With r2SCAN+U, we obtain for Cu2NiTi3(PO4)6 (space group P1) a minimum P–O interatomic distance of 1.48 angstrom, a minimum Ti–O interatomic distance of 1.85 angstrom, a minimum Cu–O interatomic distance of 1.97 angstrom and a minimum Ni–O interatomic distance of 1.97 angstrom.
Calculations on Cs3Nd2SmS6 (space group C2/m, no. 12) with r2SCAN+rVV10 (remark: 4f levels left out) yield a convex hull distance ΔE_hull of 2 meV per atom and a ρ of 4.66 g/cm^3.
With r²SCAN, we obtain for La3Hg2 (space group I4/mmm) a DOS at the Fermi level (SOC included) of 0.92 per eV per atom.
With r2SCAN+rVV10, we obtain for C7H4N2O2S2 (space group P21/c) an average net Bader charge per C atom of 0.09 e, an average net Bader charge per H atom of 0.22 e, an average net Bader charge per O atom of -0.49 e, an average net Bader charge per N atom of -0.49 e and an average net Bader charge per S atom of 0.22 e.